Calculated properties

| crystal | system | method | remark | binding energy to the surface (negative if bound) [eV] |
|---|---|---|---|---|
| SiH3(NMe2) adsorbed on α-cristobalite SiO2(101) with 4.9 single silanols per nm² | molecular adsorption, coverage 0.61 nm⁻² | r2SCAN+rVV10 | this method missed its lab check | -0.72 |
| CH$_{3}$ adsorbed on the fluorinated m-HfO$_{2}$($\bar{1}$11) surface with a surface F density of 18.3 nm⁻² | molecular adsorption, coverage 0.76 nm⁻² | r2SCAN+rVV10 | not checked against measurements; the surface is metastable, as it has a lower form | -0.32 |